Computed values

Task: estimate the r2SCAN meta-GGA result for CuPt-ordered AlAs₂Ga (#160).
Answer: density 4.49 g cm⁻³ and ΔE vs. competing phases 3 meV/atom

Q: What does r2SCAN+rVV10 give for ferroelectric LN?
A: The G is 70 GPa and the elastic modulus is 177 GPa.
In the lab, it shows a shear modulus of 66.2 GPa (trigonal, single crystal, 293 K, Hill average of single-crystal constants, adiabatic, resonance) and a Young's modulus of 170 GPa.

Q: What does r2SCAN+rVV10 give for Cd₅SeTe₄ (#82)?
A: The density is 5.75 g cm⁻³, the ΔE vs. competing phases is 5 meV/atom and the atomization energy per atom is 2.49 eV/atom.

Task: estimate the r2SCAN meta-GGA result for MnSi₂Th (#63).
Answer: bulk modulus K 102 GPa

Q: What does r2SCAN+rVV10 give for the (0001) surface of Sc2In2N (R-3m)?
A: The WF is 4.44 eV.

Task: estimate the HSE06 hybrid DFT result for CsAs2Te4 (P1).
Answer: calculated electronic band gap 1.18 eV

Q: What does r2SCAN meta-GGA give for RbNa2Ag3P2 (R-3m)?
A: The electronic contribution to the dielectric constant from r2SCAN is 9.00.

Task: estimate the r2SCAN meta-GGA result for AgIn3P2Te2 (P-4m2).
Answer: volume per atom 29.6 Å3/atom

Task: estimate the r2SCAN meta-GGA result for Al₂Ca₃Ge₃O₁₂ (#230).
Answer: magnetic moment per atom 0.00 μ_B/atom

Task: estimate the r2SCAN meta-GGA result for CuGe₄Hf₂ (150) (#63).
Answer: WF 4.58 eV

Q: What does derived from HSE06, and from the study of self-trapping (r2SCAN, with the carrier's self-interaction removed), with any spin-orbit correction give for AlNO₂Zn₂ (#186)?
A: The calculated separation of the self-trapped hole level from the CBM (any SOC correction included in the gap) is 2.35 eV.

Q: What does HSEsol give for Mg₂Ni₃O₈ (#12)?
A: The calculated direct gap E_g^dir is 2.83 eV, the density is 4.83 g cm⁻³ and the ΔE vs. competing phases is 125 meV/atom.